Calculated properties

amorphous indium-gallium oxide (1:5 In:Ga), O atom (bonded to 3 Ga; 3.66 Å from the defect) at interstitial H (charge +1; as a hydroxyl; nearest metals Ga at 2.3 Å, Ga at 2.5 Å, Ga at 2.7 Å, In at 2.9 Å and In at 3.1 Å) by r²SCAN (remark: such values missed their lab check; a learned potential made the glass) → oxygen-17 quadrupolar coupling C_Q 3.93 MHz, quadrupolar asymmetry parameter η<sub>Q</sub> 0.45
tetragonal Al<sub>3</sub>Nb (No. 139), D0_22, uniaxial-stress compression along [100], lateral stresses relaxed to zero by r²SCAN → interatomic distance of the most elongated Nb-Al neighbor pair at 0% strain in compression 2.875 angstrom, interatomic distance of the most elongated Nb-Al neighbor pair at 0.8% strain in compression 2.881 angstrom, interatomic distance of the most elongated Nb-Al neighbor pair at 2% strain in compression 2.890 angstrom, interatomic distance of the most elongated Nb-Al neighbor pair at 4% strain in compression 2.908 angstrom, interatomic distance of the most elongated Nb-Al neighbor pair at 6% strain in compression 2.928 angstrom, interatomic distance of the most elongated Nb-Al neighbor pair at 8% strain in compression 2.952 angstrom
vapor-phase ligand metathesis of SiBr<sub>4</sub> with BCl<sub>3</sub> giving SiBr<sub>3</sub>Cl and BBrCl<sub>2</sub> by ωB97M-V//ωB97X-D3(BJ) → κ<sub>Eckart</sub> (highest TS, 100 °C) 1, κ<sub>Eckart</sub> (highest TS, 200 °C) 1, κ<sub>Eckart</sub> (highest TS, 300 °C) 1, κ<sub>Eckart</sub> (highest TS, 400 °C) 1
reaction WH2Cp2(g) + 4 CH3OH(g) → W(s) + 5 C2H4(g) + 4 HCHO(g) by rev-vdW-DF2 (remark: this method missed its lab check, putting depositions too far uphill) → reaction energy from total electronic energies 4.25 eV, Gibbs reaction energy at 200 °C, all gases at 1 bar each 0.61 eV, Gibbs reaction energy at 300 °C, all gases at 1 bar each -0.06 eV, Gibbs reaction energy at 400 °C, all gases at 1 bar each -0.71 eV
HCOOH* dissociation into HCO* and OH* on I-precovered Mo(321) (5.4 I/nm²), in-plane cell area 1.11 nm² by RPBE//rev-vdW-DF2 (remark: the layer rearranges into a higher form than its reference, and a lower one may exist; the reactant is unbound in this method, so this means little) → barrier height from the adsorbed reactant to the transition state 0.49 eV
amorphous mixed oxide of indium, gallium and zinc in the atomic proportions 3:1:2, O atom (of a hydroxyl; neighbours Zn at 1.95 Å (which has 4 O), In at 2.26 Å (5 O), In at 2.47 Å (7 O); H at 0.972 Å; 0.97 Å from the defect) at interstitial H (charge -1; as a hydroxyl; nearest metals Zn at 2.6 Å, In at 2.8 Å, Ga at 2.8 Å, In at 2.8 Å and Zn at 2.9 Å) by r²SCAN (remark: not checked against measurements; a learned potential made the glass; it may ionize in a larger cell; metals trap two of the electrons, and in HSE06 such forms are almost never as stable as charge +1; without the cell's charged background, about 0.2 eV higher per unit of positive charge; with the core hole its sign may differ) → initial-state O 1s core-level shift (CLS) from the mean O binding energy in the defect-free film 0.13 eV, O 1s binding energy shift in the initial-state approximation, relative to the same atom without the defect -0.02 eV
ZrSi2 (Cmcm), free-standing 0.84 nm thick (110) film, 14 atomic layers, both faces Si-terminated and cut 0.37 Å above the next Si layer by r²SCAN → Fermi-level DOS per atom 0.356 states/(eV atom)
OZn, N–Ag defect pair (NO–AgZn), charge +1, spin 1/2, about Cs symmetry, nucleus: Zn with 4 O at 1.92 to 2.10 Å, 2.83 Å from the atom with the most spin, mean of 2 alike by HSE06 (remark: this charge is never the stable one; the ground state is unsure; the isotropic part lacks core polarization) → smallest-magnitude principal value of the ⁶⁷Zn hyperfine tensor 7.38 MHz, ⁶⁷Zn principal hyperfine coupling constant (intermediate in magnitude) 8.00 MHz, largest-magnitude principal value of the ⁶⁷Zn hyperfine tensor 13.8 MHz
AlP (F-43m), cleavage on the (100) plane, cut between atomic planes 1.37 Å apart, with Al outermost on one side and P on the other by r²SCAN+rVV10 on r²SCAN geometries (remark: not checked against measurements) → peak cohesive stress in unrelaxed cleavage, approximated by the stress at r2SCAN's peak-stress opening 35.3 GPa
reaction in which H<sub>3</sub>PO<sub>4</sub> cleaves the Hf–N bond of HfF<sub>3</sub>-NHHf(OH)<sub>3</sub>, a model fragment of an oxidised hafnium nitride surface, in an aqueous medium, 3 additional explicit H₂O, etchant at 1 mol L⁻¹, path starting with binding of the new group at the metal center by ωB97M-V/C-PCM//B3LYP-D4 (remark: this method missed its lab check; the change with temperature is unreliable; the metal has fewer neighbors than in many solids, so may react far more easily than its film; the metal may hold too few waters; ωB97M-V's barriers on metals are below measured ones; forms with a further bridge, which can be much lower, were left out) → log10(k<sub>Eyring</sub>/s⁻¹) per bond at 80 °C with 1 mol/L etchant 3.7, log10(k<sub>Eyring</sub>/s⁻¹) per bond at 160 °C with 1 mol/L etchant 5.4
amorphous mixed oxide of indium, gallium and zinc in the atomic proportions 3:2:1, O atom (bonded to 2 Ga and 2 Zn at 1.83 to 2.14 Å), pristine structure from quench run 8 by r²SCAN with semicore states (remark: such values missed their lab check; a learned potential made the glass) → oxygen-17 quadrupolar coupling C_Q 3.64 MHz
amorphous mixed oxide of indium, gallium and zinc in the atomic proportions 5:1:6, Zn atom (bonded to 4 O; 2.68 Å from the defect) at an O vacancy with one H 2.1 Å away (charge -1; as H on metal; the missing O was bonded to 2 In and 2 Zn; the metals nearest to the vacant site are In at 1.4 Å, Zn at 2.2 Å, Zn at 2.6 Å, Zn at 2.7 Å and In at 2.7 Å) by HSE06 on r²SCAN geometries (remark: such values missed their lab check; a learned potential made the glass; the structure isn't a minimum in HSE06; it may ionize in a larger cell; metals trap two of the electrons, and in HSE06 such forms are almost never as stable as charge +1; the sign means little, as η is near 1) → ⁶⁷Zn quadrupole coupling C_Q (eQV_zz/h) 13.1 MHz